Simulation summary

Compound; Space group; Case; Theory; Result
scheelite-type AgTcO4; I41/a; +3% uniaxial strain along [001]; r2SCAN+SOC; calculated band gap Eg 1.60 eV
In5AlP5As; P3m1, trigonal; -; GFN1-xTB (tight binding); V/N 25.8 Å3/atom
In2ScAlO6; P-6m2; -; r²SCAN; incompressibility 186 GPa
SnSi4C5; P3m1; -; GW (G₀W₀@PBE); calculated smallest direct gap 3.361 eV
Li2HfMoO6; R3, rhombohedral; under biaxial strain of +1.6% in the (0001) plane, other dimensions fixed; PET-OMat-S (machine-learned potential); "strain energy 5.071 meV per atom; average of the two in-plane principal stresses (tension taken as positive) 4.283 GPa"
Sc2Zn2CP2; P-6m2, hexagonal; -3.6% (0001) biaxial strain; GGA-PBE; V/N 16.1 Å3/atom
Hf2TiS6; C2/m, monoclinic; +2% (001) biaxial strain; r2SCAN0; calculated band gap Eg 2.19 eV
KLiZrS3; Cmcm, orthorhombic; -; PET-OMAD-S+D3(BJ) (machine-learned potential); ΔHf -1.66 eV atom⁻¹